First-principles data

- Sc2Co3PtAg2 [Fmmm]: r2SCAN+rVV10 total magnetic moment per atom 0.36 Bohr magnetons per atom
- InGaNAs [P3m1]: optB88-vdW E_f -0.04 eV atom⁻¹